Calculated properties

According to PBEsol on HSE06 geometries, an Al dopant on a Ge site in α-quartz germania (charge 0, spin 1/2, about C1 symmetry, nucleus: Ge with 4 O at 1.72 to 1.82 Å, 1.82 Å from the atom with the most spin) (remark: HSE06, which gave the structure, may spread the hole too far) has a quadrupole coupling eQVzz/h of ⁷³Ge of -25.4 MHz and a net spin on the atom (in its Voronoi cell) of -0.005 electrons.